DFT results

- YTi30C31 (space group R-3): r2SCAN shear modulus μ 182 GPa, E 442 GPa
- CaCu3O4 (space group Pm-3n): r2SCAN+U average linear thermal expansion coefficient at 300 K from r2SCAN+U in the full quasi-harmonic approximation 8.9 ppm/K, absolute ratio of negative- to positive-Grüneisen mode contributions to thermal expansion at 300 K, calculated with r²SCAN+U 0.00 %
- Cs7BaSiAs7S16 (space group P1): r2SCAN+rVV10 shear modulus μ 10 GPa, E 26 GPa
- PdSnTe (space group R3): r2SCAN net magnetization 0.00 μ_B/atom